Simulation summary

ligand-exchange pathway from HfH2(CH3O)2 + BH3 to HfH3(CH3O) + BH2OCH3 in the gas phase by collision-limit rate theory on r²SCAN-D4//ωB97X-D3(BJ) (remark: not checked against measurements; no saddle was found, and the real rate may be far lower; the pair may be trapped as a complex) => log10 of an upper bound on the rate constant in cm³ molecule⁻¹ s⁻¹ (100 °C, high-pressure limit) -16.9, log10 of an upper bound on the rate constant in cm³ molecule⁻¹ s⁻¹ (200 °C, high-pressure limit) -15.2, log10 of an upper bound on the rate constant in cm³ molecule⁻¹ s⁻¹ (300 °C, high-pressure limit) -14.2, log10 of an upper bound on the rate constant in cm³ molecule⁻¹ s⁻¹ (400 °C, high-pressure limit) -13.4
ligand-exchange pathway from MoH(O)2Cl + BH3 to MoH2(O)2 + BH2Cl in the gas phase by collision-limit rate theory on PBE0-D3(BJ)//ωB97X-D3(BJ) (remark: not checked against measurements; no saddle was found, and the real rate may be far lower; the pair may be trapped as a complex) => log10 of an upper bound on the rate constant in cm³ molecule⁻¹ s⁻¹ (100 °C, high-pressure limit) -16.1, log10 of an upper bound on the rate constant in cm³ molecule⁻¹ s⁻¹ (200 °C, high-pressure limit) -14.6, log10 of an upper bound on the rate constant in cm³ molecule⁻¹ s⁻¹ (300 °C, high-pressure limit) -13.6, log10 of an upper bound on the rate constant in cm³ molecule⁻¹ s⁻¹ (400 °C, high-pressure limit) -12.9
ligand-exchange pathway from Ti(C2H5)2F2 + Zn(C2H5)2 to Ti(C2H5)3F + Zn(C2H5)F in the gas phase by collision-limit rate theory on ωB97M-V//ωB97X-D3(BJ) (remark: not checked against measurements; no saddle was found, and the real rate may be far lower) => log10 of an upper bound on the rate constant in cm³ molecule⁻¹ s⁻¹ (100 °C, high-pressure limit) -24.5, log10 of an upper bound on the rate constant in cm³ molecule⁻¹ s⁻¹ (200 °C, high-pressure limit) -21.3, log10 of an upper bound on the rate constant in cm³ molecule⁻¹ s⁻¹ (300 °C, high-pressure limit) -19.2, log10 of an upper bound on the rate constant in cm³ molecule⁻¹ s⁻¹ (400 °C, high-pressure limit) -17.7
ligand-exchange pathway from TiH2Br2 + BH3 to TiH3Br + BH2Br in the gas phase by collision-limit rate theory on PW6B95-D3(BJ)//ωB97X-D3(BJ) (remark: not checked against measurements; no saddle was found, and the real rate may be far lower; the pair may be trapped as a complex) => log10 of an upper bound on the rate constant in cm³ molecule⁻¹ s⁻¹ (100 °C, high-pressure limit) -25.6, log10 of an upper bound on the rate constant in cm³ molecule⁻¹ s⁻¹ (200 °C, high-pressure limit) -22.0, log10 of an upper bound on the rate constant in cm³ molecule⁻¹ s⁻¹ (300 °C, high-pressure limit) -19.6, log10 of an upper bound on the rate constant in cm³ molecule⁻¹ s⁻¹ (400 °C, high-pressure limit) -17.9